Calculations on MnCoNi6 intermetallic (space group P4/mmm) (+2% [001] uniaxial strain, lateral dimensions fixed) with DFT-PBEsol yield an average nearest-neighbor distance of 2.465 angstrom, a shortest Co–neighbor distance in the first coordination shell of 2.465 angstrom and a maximum first-shell Co–neighbour separation r_max of 2.465 angstrom.
Calculations on Sr2YTaO6 (space group Amm2) with DFT-PBEsol (remark: doubtful) yield a directional harmonic mean hole mass ⟨1/mh*⟩⁻¹ of 0.868 m₀.
With DFT-PBEsol, we obtain for Sr2FeCoO6 (strontium iron cobalt oxide) (space group Fm-3m) a V/N of 10.8 Å³/atom.
With PBE+D3(BJ), we obtain for Mo3WS8 (molybdenum tungsten sulfide) (space group Pmm2) a V/N of 17.3 Å³/atom.